Calculated properties

We ran r2SCAN on MoGeO$_2$ (space group #12) (-1% biaxial strain in the (010) plane) (remark: doubtful; without LO-TO splitting) and found that its maximum zone-center phonon frequency (no LO-TO splitting) is 589 cm-1.

We ran HSE06 on ScAgGaSn (space group Pmmm) (remark: without LO-TO splitting) and found that its maximum zone-center phonon frequency (no LO-TO splitting) is 236 cm-1.

When La2CuZnSi2 (space group P-6m2) is calculated with PBEsol (remark: without LO-TO splitting), the maximum zone-center phonon frequency (no LO-TO splitting) is 330 cm-1.

We ran PBEsol on Zr$_2$TaN$_3$ (space group #71) (remark: without LO-TO splitting) and found that its maximum zone-center phonon frequency (no LO-TO splitting) is 550 cm-1.